Computed values

the reaction CH3CHC(C)O* → CH2CHC(C)O* + H* on Ru(10-15) by optB88-vdW//rev-vdW-DF2 (remark: not checked against measurements) => reaction energy relative to isolated adsorbed species, without coadsorbate interactions -0.21 eV
bare Mo(110), reaction MoCp2H2 → C10H11Mo* + H* (by C-H scission; MoCp2H2 = bis(cyclopentadienyl)dihydridomolybdenum) at a full inhibitor layer of (dimethylamino)trimethylsilane (bound by SiMe3(NMe2) → SiC5H14N* + ½ H2; 2.0 per nm²), 1.54 nm² cell by rev-vdW-DF2//r2SCAN+rVV10 (remark: not checked against measurements; the inhibitors move aside, over an unknown barrier) => reaction energy to the adsorbed products, relative to the separated reactants -1.85 eV
Si(111) capped by a monolayer of H, one on each topmost Si, etch step (*Si)SiH3 → *SiH + SiH2(g) (SiH2 leaving), 1.15 nm² supercell by RPBE//r2SCAN+rVV10 (remark: r2SCAN+rVV10 missed its lab check on desorption; a structure isn't fully relaxed) => reaction energy with the separated products as the final state 2.44 eV
Ir(CH₂CHCH₂) + O → Ir(CH₂CCH₂) + OH reaction with all species adsorbed on Ir(211) by r2SCAN+rVV10//rev-vdW-DF2 (remark: this method puts whole depositions too far uphill) => reaction energy relative to isolated adsorbed species, without coadsorbate interactions 0.06 eV
amorphous SiO₂ surface with an OH density of 4.1 nm⁻², reaction [C2H3O2]* + Hf(MeCp)2Me2 → Me* + [C2H3O2]Hf(MeCp)2Me (Hf(MeCp)2Me2 = dimethylbis(methylcyclopentadienyl)hafnium) at a full inhibitor layer of acetic acid (bound by AcOH + OH* → C2H3O2* + H2O; 3.4 per nm²), surface cell area 1.45 nm² by r2SCAN+rVV10 (remark: not checked against measurements; one patch of a glass that a learned potential made; the separated products may be too high; the slab has a lower form) => net reaction energy with reactants and products at infinite separation -0.32 eV
PH₃(ads) → PH₂(ads) + H(ads) on the Rh(211) surface by rev-vdW-DF2 (remark: not checked against measurements) => reaction energy relative to isolated adsorbed species, without coadsorbate interactions -0.95 eV
amorphous HfO2 with 6.7 OH per nm², reaction O-H* + Hf(MeCp)2Me(OMe) → O-Hf(MeCp)2(OMe)* + CH4 (Hf(MeCp)2Me(OMe) = methoxo(methyl)bis(methylcyclopentadienyl)hafnium) at a full inhibitor layer of bis(dimethylamino)dimethylsilane (bound by SiMe2(NMe2)2 + H* → SiC4H12N* + C2H7N; 1.7 per nm²), 1.19 nm² cell by optB88-vdW//r2SCAN+rVV10 (remark: not checked against measurements; a surface atom is drawn up, over an unknown barrier; one patch of a glass that a learned potential made) => reaction energy to the adsorbed products, relative to the separated reactants -1.39 eV
the reaction SiBr2I2* → SiBr2I* + I* on Si-terminated C54-TiSi2(111) by RPBE//rev-vdW-DF2 (remark: not checked against measurements) => reaction energy relative to isolated adsorbed species, without coadsorbate interactions -1.00 eV
dissociation of adsorbed SiO into adsorbed O and Si on Al-terminated Al₃Ti(110) by rev-vdW-DF2 (remark: not checked against measurements) => reaction energy relative to isolated adsorbed species, without coadsorbate interactions -0.85 eV